First-principles data

formula & symmetry & case & functional & bulk modulus B$_{0}$ [GPa] \\
\hline
TiErGe & P4/nmm & - & GGA-PBE & 91 \\
sodium tetrafluorobromate(III) & I4/mcm & - & GGA-PBE & 25 \\
Be7B11 & C222 & - & GGA-PBE & 206 \\
CsSbTeO$_{6}$ & Imma & - & r2SCAN+rVV10 & 135 \\
FeAlO3 & Pna21 & - & r2SCAN+U & 200 \\
FeMg$_{2}$SrH$_{8}$ & P-3m1 & no spin & r²SCAN & 58 \\
Al$_{4}$CoSc$_{2}$Ge$_{2}$ & I4/mmm & - & r²SCAN & 106 \\
RuScB$_{4}$ & Cmmm & - & GGA-PBE & 236 \\
Nb$_{7}$B$_{4}$C$_{4}$ & Immm & - & GGA-PBE & 282 \\
CaCu5-type Fe$_{5}$Y & - & - & r²SCAN & 118 \\
calcium orthoplumbate & Pbam & - & r2SCAN+rVV10 & 122 \\
Cs2HgSnS4 & I-42m & - & r2SCAN+rVV10 & 26 \\